Computed values

When interstitial H in amorphous In-Ga oxide (In:Ga = 2:1) (180-atom sample no. 7) is calculated with HISS (remark: a learned potential made the glass; not checked against measurements), the (+1/-1) transition level below the conduction band minimum (most stable site for each charge state, hydride only for charge -1) is -0.72 eV and the CTL (+1/-1) depth from the CBM, most stable site at each charge is -0.72 eV.
When an N atom (in C8H12HfNO2; bonded to 2 C and Hf) of the adsorbed product of the step O-Hf(C5H5)(NMe2)2* + HCOOH → O-Hf(C5H5)(NMe2)(O2CH)* + HNMe2 (earlier: HfCp(NMe2)3 binds at O-H and loses NMe2 as HNMe2) on α-cristobalite SiO₂ (101) with silanol number αOH = 4.9 nm⁻² (single silanols) (adsorption density 0.61 nm⁻²) is calculated with HSE06 ΔSCF on r²SCAN+rVV10 geometries (remark: not checked against measurements; the product may have lower forms), the ΔEB(N 1s) relative to N bound to one Hf and 2 C in gaseous (C5H5)Hf[N(CH3)2]3 is 0.21 eV.
We ran LAK on r²SCAN geometries on an O atom (bonded to 2 In and 1 Ga; 3.35 Å from the defect) at an O vacancy holding one H (charge -1; as H on metal; the missing O was bonded to 2 Ga and 1 Zn; nearest metals Zn at 1.4 Å, Ga at 1.4 Å, Ga at 2.0 Å, Zn at 3.4 Å and Zn at 3.7 Å) in amorphous InGaZnO₄ quenched at 3 K/ps (remark: such values missed their lab check; a learned potential made the glass; it may ionize in a larger cell; metals trap two of the electrons, and in HSE06 such forms are almost never as stable as charge +1) and found that its nuclear quadrupole coupling constant C_Q of ¹⁷O is 3.23 MHz.
When interstitial O at the intrinsic stacking fault on (111) in Pt (space group Fm-3m) is calculated with PBEsol on r²SCAN geometries (remark: not checked against measurements), the segregation energy at the lowest-energy site in the fault (negative = bound) is -0.200 eV.
We ran DD-r²SCAN on fluorine incorporated on the oxygen sublattice (F_{O}) in ferroelectric orthorhombic hafnium dioxide (O sublattice position coordinated by 3 Hf atoms, mean separation 2.10 Å, total spin magnetization 1 μB (charge state 0), 0 μB (charge state -1), metastable state of the 0 defect) (remark: one charge is never the lowest (negative U)) and found that its ΔQ (0/-1) is 5.62 amu^½ Å and its maximum ionic displacement between the 0 and -1 charge states is 0.45 Å.
When the gas-phase reaction MoF5(hmds) → MoF5 + hmds (hmds: bis(trimethylsilyl)amido) is calculated with PBE0-D3(BJ), the Mo-N bond length to the leaving ligand in the reactant is 1.880 Å, the total bond order to the leaving ligand (Wiberg-Mayer analysis) is 1.24, the relaxed force constant (1/compliance constant) of the scissile bond is 363 N/m, the net charge on the dissociating ligand in the undissociated reactant from Bader analysis is -0.08 e and the non-ZPE-corrected dissociation energy to fragments in their unrelaxed geometries is 397 kJ mol⁻¹.
We ran RPBE//r²SCAN+rVV10 on the reaction Te (adatom) + As (top layer) → Te (top layer) + As (adatom) (an adatom's exchange into the top layer) on clean InAs(110) (1.57 nm² cell) (remark: not checked against measurements; a lower path may exist) and found that its ΔE‡ is 1.08 eV and its reverse activation energy is 0.82 eV.
When F on O's site next to a vacancy of Si in Si2N2O (space group Cmc21) (charge -3) is calculated with DFT (r2SCAN) (remark: such values missed their lab check; the frozen core may make Si's shifts 10 to 20% too large), the Si 2p XPS binding energy shift from the pristine host (initial-state approximation, one atom 3.7 Å away from the defect center) is -1.44 eV.